With DFT-r2SCAN, we obtain for Na₂Cm₂Ti₃O₁₀ [I4/mmm] an average QTAIM charge of Na of 0.89 e, a ⟨q_Bader⟩(Cm) of 2.16 e, an average QTAIM charge of Ti of 2.31 e and an average QTAIM charge of O of -1.30 e.